Calculated properties

the gas-phase reaction MoOF4 + cyclo[OSiH2OSiH2OSiH2OSiH2] → MoO(OSiH2OSiH2OSiH2OSiH2F)F3, second reactant: a molecular model of a siloxane ring of four Si; surface modeled: silica by PBE0-D3(BJ)//ωB97X-D3(BJ) (remark: not checked against measurements; the new group bends back onto the metal, which a surface may not allow) -> 298 K reaction enthalpy -66.1 kJ mol⁻¹
gas-phase reaction Ge(NMe2)2 → GeH(NMe2) + MeN=CH2 by ωB97M(2)//PBE0-D3(BJ) (remark: not checked against measurements) -> ΔH_298K for the reaction 140.1 kJ mol⁻¹